Calculated properties

r²SCAN with HSE06's shift predicts that amorphous Sb28As13Ge5Te54 (remark: a learned potential made the glass; this method failed a lab check: Tauc gap, between like materials) has a computed Tauc gap of 0.629 eV.
r²SCAN with HSE06's shift gives glassy Si₂₉As₄₀Te₃₁ (remark: a learned potential made the glass; this method failed a lab check: Tauc gap, between like materials) a computed Tauc gap of 0.894 eV.
r²SCAN with HSE06's shift predicts that glassy 61.1MgO·20.8Al₂O₃·18.1B₂O₃ (remark: a learned potential made the glass) has a computed Tauc gap of 5.48 eV and a refractive index at 633 nm of 1.624.
r²SCAN with HSE06's shift gives glassy 70.9SnO₂·14.3Al₂O₃·9.1ZrO₂·5.7ZnO (remark: a learned potential made the glass) a computed Tauc gap of 2.99 eV and a refractive index at 633 nm of 1.988.
r²SCAN with HSE06's shift predicts that amorphous Zr57Mg29La14 oxide (remark: a learned potential made the glass) has a computed Tauc gap of 5.24 eV and a refractive index at 633 nm of 2.061.
r²SCAN with HSE06's shift gives glassy 51HfO₂·27TiO₂·22SiO₂ (remark: a learned potential made the glass) a computed Tauc gap of 4.40 eV and a refractive index at 633 nm of 2.026.
r²SCAN with HSE06's shift gives glassy Si₂₆Te₇₄ (remark: a learned potential made the glass; this method failed a lab check: Tauc gap, between like materials) a computed Tauc gap of 0.973 eV.
r²SCAN with HSE06's shift predicts that glassy 61.4SiO₂·16.9CaO·15.9TiO₂·5.8Al₂O₃ (remark: a learned potential made the glass) has a computed Tauc gap of 4.70 eV and a refractive index at 633 nm of 1.651.
r²SCAN with HSE06's shift predicts that glassy Al₀.₅₄Hf₀.₄₆O₀.₇₉₄N₀.₆₂₄ (remark: a learned potential made the glass) has a computed Tauc gap of 3.75 eV and a refractive index at 633 nm of 2.169.
r²SCAN with HSE06's shift gives amorphous Ge44Sb14Te31Se11 (remark: a learned potential made the glass; this method failed a lab check: Tauc gap, between like materials) a computed Tauc gap of 0.365 eV.
r²SCAN with HSE06's shift predicts that glassy Hf₀.₉₄Si₀.₀₆O₁.₁₇₂N₀.₅₅₂ (remark: a learned potential made the glass) has a computed Tauc gap of 3.78 eV and a refractive index at 633 nm of 2.288.
r²SCAN with HSE06's shift predicts that glassy 81ZrO₂·19TiO₂ (remark: a learned potential made the glass) has a computed Tauc gap of 4.54 eV and a refractive index at 633 nm of 2.221.
r²SCAN with HSE06's shift gives glassy Ag₅Sb₆Se₈₉ (remark: a learned potential made the glass; this method failed a lab check: Tauc gap, between like materials) a computed Tauc gap of 1.13 eV.
r²SCAN with HSE06's shift gives amorphous Sb29Ge6Se65 (remark: a learned potential made the glass; this method failed a lab check: Tauc gap, between like materials) a computed Tauc gap of 1.38 eV.
r²SCAN with HSE06's shift gives glassy Si₀.₇₉Sr₀.₁₆Mg₀.₀₅O₀.₆₄₈N₀.₇₆₁ (remark: a learned potential made the glass) a computed Tauc gap of 4.87 eV and a refractive index at 633 nm of 1.805.
r²SCAN with HSE06's shift predicts that amorphous Ta47Hf37Nb16 oxide (remark: a learned potential made the glass) has a computed Tauc gap of 4.42 eV and a refractive index at 633 nm of 2.144.
r²SCAN with HSE06's shift predicts that glassy Ag₅Ge₁₅Si₂₄Se₅₆ (remark: a learned potential made the glass; this method failed a lab check: Tauc gap, between like materials) has a computed Tauc gap of 1.55 eV.
r²SCAN with HSE06's shift predicts that glassy 50.3ZnO·25.1SnO₂·9.3Al₂O₃·15.3WO₃ (remark: a learned potential made the glass) has a computed Tauc gap of 3.61 eV and a refractive index at 633 nm of 1.974.
r²SCAN with HSE06's shift gives glassy SiO₁.₂₈₆N₀.₄₇₆ (remark: a learned potential made the glass) a computed Tauc gap of 5.68 eV and a refractive index at 633 nm of 1.626.
r²SCAN with HSE06's shift predicts that glassy As₂₀Sb₂₀Se₆₀ (remark: a learned potential made the glass; this method failed a lab check: Tauc gap, between like materials) has a computed Tauc gap of 1.49 eV.
r²SCAN with HSE06's shift gives glassy 40.8Al₂O₃·31SrO·28.2HfO₂ (remark: a learned potential made the glass) a computed Tauc gap of 5.77 eV and a refractive index at 633 nm of 1.767.
r²SCAN with HSE06's shift gives glassy 85.1SiO₂·9.8Y₂O₃·5.2Al₂O₃ (remark: a learned potential made the glass) a computed Tauc gap of 6.78 eV and a refractive index at 633 nm of 1.585.
r²SCAN with HSE06's shift gives glassy Hf₀.₅₉Al₀.₄₁O₁.₃₂₈N₀.₃₁₁ (remark: a learned potential made the glass) a computed Tauc gap of 4.14 eV and a refractive index at 633 nm of 2.093.
r²SCAN with HSE06's shift gives amorphous Al44B25Li24Si7 oxide (remark: a learned potential made the glass) a computed Tauc gap of 6.37 eV and a refractive index at 633 nm of 1.580.